DFT results

Calculations on CdZnSeS (space group P3m1) with DFT (r2SCAN) (remark: signs depend on the cell's orientation) yield a Pockels coefficient (r33) of -4.07 pm/V, a Pockels coefficient (r51) of 0.42 pm/V, a Pockels coefficient (r22) of -0.34 pm/V and a Pockels coefficient (r13) of 0.17 pm/V.
With r2SCAN and r2SCAN+rVV10, we obtain for AgAlSiSe4 (space group I-4, No. 82) (remark: signs depend on the cell's orientation) a Pockels coefficient (r41) of -2.94 pm/V, a Pockels coefficient (r63) of -2.37 pm/V, a Pockels coefficient (r51) of 0.25 pm/V and a Pockels coefficient (r13) of 0.22 pm/V.
With r2SCAN and r2SCAN+rVV10, we obtain for CdZnTe2 (space group Cm, No. 8) (remark: signs depend on the cell's orientation) a Pockels coefficient (r42) of -1.10 pm/V, a Pockels coefficient (r23) of -1.09 pm/V, a Pockels coefficient (r53) of 0.40 pm/V and a Pockels coefficient (r31) of 0.22 pm/V.
Calculations on Zn2Al2S5 (space group P2_1, No. 4) with DFT (r2SCAN) (remark: signs depend on the cell's orientation) yield a Pockels coefficient (r63) of -0.01 pm/V and a Pockels coefficient (r52) of 0.00 pm/V.